With r²SCAN, we obtain for Zn$_2$Cu$_2$Li (space group Cmcm) a volume of 12.4 Å³/atom.
With r²SCAN, we obtain for Ir$_2$B$_3$ (space group P6$_3$/mmc) a formation energy of -0.15 eV/atom.